DFT results

Calculations on Se0.7Si0.25As0.05 glass with r²SCAN+rVV10 (remark: a learned potential made the glass; this method failed its lab check; its conductivities tend to be low) yield a Allen-Feldman thermal conductivity (100 K) of 0.118 W/(m K), a Allen-Feldman thermal conductivity (150 K) of 0.128 W/(m K), a Allen-Feldman thermal conductivity (200 K) of 0.135 W/(m K), a Allen-Feldman thermal conductivity (250 K) of 0.139 W/(m K), a Allen-Feldman thermal conductivity (400 K) of 0.145 W/(m K) and a Allen-Feldman thermal conductivity (500 K) of 0.147 W/(m K).
With r²SCAN+rVV10, we obtain for silicon aluminum yttrium oxynitride glass (Al/(Si+Al+Y) = 0.24, Y/(Si+Al+Y) = 0.22, N/(N+O) = 0.18) (remark: a learned potential made the glass; this method failed its lab check; its conductivities tend to be low) a Allen-Feldman thermal conductivity (600 K) of 1.07 W/(m K).
With r²SCAN+rVV10, we obtain for amorphous Ge44Te45Se11 (remark: a learned potential made the glass; this method failed its lab check; its conductivities tend to be low) a Allen-Feldman thermal conductivity (100 K) of 0.145 W/(m K), a Allen-Feldman thermal conductivity (150 K) of 0.151 W/(m K), a Allen-Feldman thermal conductivity (200 K) of 0.154 W/(m K), a Allen-Feldman thermal conductivity (250 K) of 0.155 W/(m K), a Allen-Feldman thermal conductivity (400 K) of 0.157 W/(m K) and a Allen-Feldman thermal conductivity (500 K) of 0.157 W/(m K).
Calculations on Zr0.44Hf0.25Ti0.25Ta0.06O2.03 glass with r²SCAN+rVV10 (remark: a learned potential made the glass; this method failed its lab check; its conductivities tend to be low) yield a Allen-Feldman thermal conductivity (100 K) of 0.423 W/(m K), a Allen-Feldman thermal conductivity (150 K) of 0.611 W/(m K), a Allen-Feldman thermal conductivity (200 K) of 0.752 W/(m K), a Allen-Feldman thermal conductivity (250 K) of 0.853 W/(m K), a Allen-Feldman thermal conductivity (400 K) of 1.02 W/(m K) and a Allen-Feldman thermal conductivity (500 K) of 1.07 W/(m K).
Calculations on B0.69N0.31 glass (density 2.935 g/cm³) with r²SCAN+rVV10 (remark: a learned potential made the glass; this method failed its lab check; its conductivities tend to be low) yield a Allen-Feldman thermal conductivity (100 K) of 0.483 W/(m K), a Allen-Feldman thermal conductivity (150 K) of 0.938 W/(m K), a Allen-Feldman thermal conductivity (200 K) of 1.40 W/(m K), a Allen-Feldman thermal conductivity (250 K) of 1.80 W/(m K), a Allen-Feldman thermal conductivity (400 K) of 2.61 W/(m K) and a Allen-Feldman thermal conductivity (500 K) of 2.91 W/(m K).
With r²SCAN+rVV10, we obtain for As0.49S0.22Sb0.16Se0.13 glass (remark: a learned potential made the glass; this method failed its lab check; its conductivities tend to be low) a Allen-Feldman thermal conductivity (100 K) of 0.138 W/(m K), a Allen-Feldman thermal conductivity (150 K) of 0.147 W/(m K), a Allen-Feldman thermal conductivity (200 K) of 0.151 W/(m K), a Allen-Feldman thermal conductivity (250 K) of 0.153 W/(m K), a Allen-Feldman thermal conductivity (400 K) of 0.156 W/(m K) and a Allen-Feldman thermal conductivity (500 K) of 0.156 W/(m K).
Calculations on ZnInGaOx glass (Zn:In:Ga = 46:35:19) with r²SCAN+rVV10 (remark: a learned potential made the glass; this method failed its lab check; its conductivities tend to be low) yield a Allen-Feldman thermal conductivity (600 K) of 0.859 W/(m K).
Calculations on In0.35Zn0.25Ge0.21Sn0.19O1.57 glass with r²SCAN+rVV10 (remark: a learned potential made the glass; this method failed its lab check; its conductivities tend to be low) yield a Allen-Feldman thermal conductivity (600 K) of 0.819 W/(m K).
With r²SCAN+rVV10, we obtain for Hf0.58Sr0.31Ta0.11O1.75 glass (remark: a learned potential made the glass; this method failed its lab check; its conductivities tend to be low) a Allen-Feldman thermal conductivity (100 K) of 0.384 W/(m K), a Allen-Feldman thermal conductivity (150 K) of 0.507 W/(m K), a Allen-Feldman thermal conductivity (200 K) of 0.597 W/(m K), a Allen-Feldman thermal conductivity (250 K) of 0.662 W/(m K), a Allen-Feldman thermal conductivity (400 K) of 0.764 W/(m K) and a Allen-Feldman thermal conductivity (500 K) of 0.795 W/(m K).
With r²SCAN+rVV10, we obtain for amorphous Si90Mg10 oxynitride with 25% N (remark: a learned potential made the glass; this method failed its lab check; its conductivities tend to be low) a Allen-Feldman thermal conductivity (100 K) of 0.441 W/(m K), a Allen-Feldman thermal conductivity (150 K) of 0.645 W/(m K), a Allen-Feldman thermal conductivity (200 K) of 0.792 W/(m K), a Allen-Feldman thermal conductivity (250 K) of 0.899 W/(m K), a Allen-Feldman thermal conductivity (400 K) of 1.09 W/(m K) and a Allen-Feldman thermal conductivity (500 K) of 1.16 W/(m K).
Calculations on Ge0.34Se0.3Te0.26S0.1 glass with r²SCAN+rVV10 (remark: a learned potential made the glass; this method failed its lab check; its conductivities tend to be low) yield a Allen-Feldman thermal conductivity (100 K) of 0.130 W/(m K), a Allen-Feldman thermal conductivity (150 K) of 0.137 W/(m K), a Allen-Feldman thermal conductivity (200 K) of 0.140 W/(m K), a Allen-Feldman thermal conductivity (250 K) of 0.142 W/(m K), a Allen-Feldman thermal conductivity (400 K) of 0.144 W/(m K) and a Allen-Feldman thermal conductivity (500 K) of 0.144 W/(m K).
With r²SCAN+rVV10, we obtain for silicon aluminum zirconium oxynitride glass (Al/(Si+Al+Zr) = 0.3, Zr/(Si+Al+Zr) = 0.12, N/(N+O) = 0.35) (remark: a learned potential made the glass; this method failed its lab check; its conductivities tend to be low) a Allen-Feldman thermal conductivity (100 K) of 0.449 W/(m K), a Allen-Feldman thermal conductivity (150 K) of 0.680 W/(m K), a Allen-Feldman thermal conductivity (200 K) of 0.853 W/(m K), a Allen-Feldman thermal conductivity (250 K) of 0.981 W/(m K), a Allen-Feldman thermal conductivity (400 K) of 1.21 W/(m K) and a Allen-Feldman thermal conductivity (500 K) of 1.29 W/(m K).
Calculations on hafnium aluminum strontium oxynitride glass (Al/(Hf+Al+Sr) = 0.34, Sr/(Hf+Al+Sr) = 0.13, N/(N+O) = 0.46) with r²SCAN+rVV10 (remark: a learned potential made the glass; this method failed its lab check; its conductivities tend to be low) yield a Allen-Feldman thermal conductivity (600 K) of 0.826 W/(m K).
With r²SCAN+rVV10, we obtain for amorphous Si89B6Al5 oxynitride with 45% N (remark: a learned potential made the glass; this method failed its lab check; its conductivities tend to be low) a Allen-Feldman thermal conductivity (600 K) of 1.37 W/(m K).
With r²SCAN+rVV10, we obtain for Si0.74B0.14Al0.12O1.87 glass (remark: a learned potential made the glass; this method failed its lab check; its conductivities tend to be low) a Allen-Feldman thermal conductivity (600 K) of 1.07 W/(m K).
With r²SCAN+rVV10, we obtain for amorphous Si34Ti7Te59 oxide (remark: a learned potential made the glass; this method failed its lab check; its conductivities tend to be low) a Allen-Feldman thermal conductivity (100 K) of 0.324 W/(m K), a Allen-Feldman thermal conductivity (150 K) of 0.419 W/(m K), a Allen-Feldman thermal conductivity (200 K) of 0.484 W/(m K), a Allen-Feldman thermal conductivity (250 K) of 0.530 W/(m K), a Allen-Feldman thermal conductivity (400 K) of 0.610 W/(m K) and a Allen-Feldman thermal conductivity (500 K) of 0.638 W/(m K).
Calculations on Se0.51Sb0.4P0.09 glass with r²SCAN+rVV10 (remark: a learned potential made the glass; this method failed its lab check; its conductivities tend to be low) yield a Allen-Feldman thermal conductivity (100 K) of 0.157 W/(m K), a Allen-Feldman thermal conductivity (150 K) of 0.167 W/(m K), a Allen-Feldman thermal conductivity (200 K) of 0.172 W/(m K), a Allen-Feldman thermal conductivity (250 K) of 0.174 W/(m K), a Allen-Feldman thermal conductivity (400 K) of 0.176 W/(m K) and a Allen-Feldman thermal conductivity (500 K) of 0.177 W/(m K).
Calculations on Al0.38La0.31Hf0.24Zr0.07O1.66 glass with r²SCAN+rVV10 (remark: a learned potential made the glass; this method failed its lab check; its conductivities tend to be low) yield a Allen-Feldman thermal conductivity (100 K) of 0.379 W/(m K), a Allen-Feldman thermal conductivity (150 K) of 0.537 W/(m K), a Allen-Feldman thermal conductivity (200 K) of 0.655 W/(m K), a Allen-Feldman thermal conductivity (250 K) of 0.740 W/(m K), a Allen-Feldman thermal conductivity (400 K) of 0.878 W/(m K) and a Allen-Feldman thermal conductivity (500 K) of 0.922 W/(m K).
Calculations on Ti0.67Si0.21Hf0.12O2 glass with r²SCAN+rVV10 (remark: a learned potential made the glass; this method failed its lab check; its conductivities tend to be low) yield a Allen-Feldman thermal conductivity (600 K) of 1.18 W/(m K).
Calculations on S0.69As0.24Sb0.07 glass with r²SCAN+rVV10 (remark: a learned potential made the glass; this method failed its lab check; its conductivities tend to be low) yield a Allen-Feldman thermal conductivity (100 K) of 0.147 W/(m K), a Allen-Feldman thermal conductivity (150 K) of 0.160 W/(m K), a Allen-Feldman thermal conductivity (200 K) of 0.166 W/(m K), a Allen-Feldman thermal conductivity (250 K) of 0.170 W/(m K), a Allen-Feldman thermal conductivity (400 K) of 0.174 W/(m K) and a Allen-Feldman thermal conductivity (500 K) of 0.175 W/(m K).
Calculations on silicon-nitrogen-hydrogen glass (77 at.% Si, 11 at.% N and 12 at.% H, density 2.251 g/cm³) with r²SCAN+rVV10 (remark: a learned potential made the glass; this method failed its lab check; its conductivities tend to be low) yield a Allen-Feldman thermal conductivity (600 K) of 0.727 W/(m K).
Calculations on amorphous Hf38La33Si29 oxide with r²SCAN+rVV10 (remark: a learned potential made the glass; this method failed its lab check; its conductivities tend to be low) yield a Allen-Feldman thermal conductivity (100 K) of 0.354 W/(m K), a Allen-Feldman thermal conductivity (150 K) of 0.466 W/(m K), a Allen-Feldman thermal conductivity (200 K) of 0.545 W/(m K), a Allen-Feldman thermal conductivity (250 K) of 0.601 W/(m K), a Allen-Feldman thermal conductivity (400 K) of 0.692 W/(m K) and a Allen-Feldman thermal conductivity (500 K) of 0.721 W/(m K).
With r²SCAN+rVV10, we obtain for Zr0.61Nb0.39O2.2 glass (remark: a learned potential made the glass; this method failed its lab check; its conductivities tend to be low) a Allen-Feldman thermal conductivity (600 K) of 1.14 W/(m K).
With r²SCAN+rVV10, we obtain for amorphous Al62Lu38 oxide (remark: a learned potential made the glass; this method failed its lab check; its conductivities tend to be low) a Allen-Feldman thermal conductivity (100 K) of 0.351 W/(m K), a Allen-Feldman thermal conductivity (150 K) of 0.517 W/(m K), a Allen-Feldman thermal conductivity (200 K) of 0.648 W/(m K), a Allen-Feldman thermal conductivity (250 K) of 0.745 W/(m K), a Allen-Feldman thermal conductivity (400 K) of 0.911 W/(m K) and a Allen-Feldman thermal conductivity (500 K) of 0.964 W/(m K).
Calculations on amorphous Si29Ag8S63 with r²SCAN+rVV10 (remark: a learned potential made the glass; this method failed its lab check; its conductivities tend to be low) yield a Allen-Feldman thermal conductivity (600 K) of 0.322 W/(m K).
Calculations on Ta0.64Si0.3Te0.06O2.32 glass with r²SCAN+rVV10 (remark: a learned potential made the glass; this method failed its lab check; its conductivities tend to be low) yield a Allen-Feldman thermal conductivity (100 K) of 0.325 W/(m K), a Allen-Feldman thermal conductivity (150 K) of 0.429 W/(m K), a Allen-Feldman thermal conductivity (200 K) of 0.504 W/(m K), a Allen-Feldman thermal conductivity (250 K) of 0.559 W/(m K), a Allen-Feldman thermal conductivity (400 K) of 0.661 W/(m K) and a Allen-Feldman thermal conductivity (500 K) of 0.697 W/(m K).
Calculations on Te0.45Se0.35P0.15Ge0.05 glass with r²SCAN+rVV10 (remark: a learned potential made the glass; this method failed its lab check; its conductivities tend to be low) yield a Allen-Feldman thermal conductivity (100 K) of 0.127 W/(m K), a Allen-Feldman thermal conductivity (150 K) of 0.132 W/(m K), a Allen-Feldman thermal conductivity (200 K) of 0.133 W/(m K), a Allen-Feldman thermal conductivity (250 K) of 0.134 W/(m K), a Allen-Feldman thermal conductivity (400 K) of 0.135 W/(m K) and a Allen-Feldman thermal conductivity (500 K) of 0.136 W/(m K).
Calculations on silicon-carbon-nitrogen-hydrogen glass (64 at.% Si, 10 at.% C, 18 at.% N and 8 at.% H, density 2.535 g/cm³) with r²SCAN+rVV10 (remark: a learned potential made the glass; this method failed its lab check; its conductivities tend to be low) yield a Allen-Feldman thermal conductivity (100 K) of 0.410 W/(m K), a Allen-Feldman thermal conductivity (150 K) of 0.583 W/(m K), a Allen-Feldman thermal conductivity (200 K) of 0.694 W/(m K), a Allen-Feldman thermal conductivity (250 K) of 0.765 W/(m K), a Allen-Feldman thermal conductivity (400 K) of 0.869 W/(m K) and a Allen-Feldman thermal conductivity (500 K) of 0.899 W/(m K).
With r²SCAN+rVV10, we obtain for hafnium zirconium scandium oxynitride glass (Zr/(Hf+Zr+Sc) = 0.09, Sc/(Hf+Zr+Sc) = 0.06, N/(N+O) = 0.5) (remark: a learned potential made the glass; this method failed its lab check; its conductivities tend to be low) a Allen-Feldman thermal conductivity (600 K) of 0.971 W/(m K).
With r²SCAN+rVV10, we obtain for Si0.29B0.27Al0.25Ge0.19O1.74 glass (remark: a learned potential made the glass; this method failed its lab check; its conductivities tend to be low) a Allen-Feldman thermal conductivity (600 K) of 0.868 W/(m K).
With r²SCAN+rVV10, we obtain for Se0.8Si0.15Ge0.05 glass (remark: a learned potential made the glass; this method failed its lab check; its conductivities tend to be low) a Allen-Feldman thermal conductivity (600 K) of 0.126 W/(m K).
With r²SCAN+rVV10, we obtain for Si-N glass (38 at.% N, balance Si, density 2.305 g/cm³) (remark: a learned potential made the glass; this method failed its lab check; its conductivities tend to be low) a Allen-Feldman thermal conductivity (100 K) of 0.389 W/(m K), a Allen-Feldman thermal conductivity (150 K) of 0.566 W/(m K), a Allen-Feldman thermal conductivity (200 K) of 0.684 W/(m K), a Allen-Feldman thermal conductivity (250 K) of 0.763 W/(m K), a Allen-Feldman thermal conductivity (400 K) of 0.882 W/(m K) and a Allen-Feldman thermal conductivity (500 K) of 0.919 W/(m K).